r²SCAN run on La2FeSi3 in Fmmm, orthorhombic finished: stiffness coefficient c44 = 59.6 GPa, stiffness coefficient c55 = 74.4 GPa, stiffness coefficient c66 = 58.1 GPa
r²SCAN run on Rh2AgSn4 in R-3m, rhombohedral finished: stiffness coefficient c11 = 132 GPa, stiffness coefficient c12 = 82.9 GPa, stiffness coefficient c13 = 67.5 GPa, stiffness coefficient c33 = 177 GPa, stiffness coefficient c44 = 36.5 GPa, stiffness coefficient c14 = -3.9 GPa
r²SCAN run on Ru3B in Cmcm, orthorhombic finished: stiffness coefficient c11 = 558 GPa, stiffness coefficient c12 = 212 GPa, stiffness coefficient c13 = 193 GPa, stiffness coefficient c22 = 545 GPa, stiffness coefficient c23 = 257 GPa, stiffness coefficient c33 = 494 GPa
r²SCAN run on La2Ir4SnAs3 in P-4m2 finished: stiffness coefficient c11 = 204 GPa, stiffness coefficient c12 = 118 GPa, stiffness coefficient c13 = 138 GPa, stiffness coefficient c33 = 217 GPa, stiffness coefficient c44 = 65.9 GPa, stiffness coefficient c66 = 70.9 GPa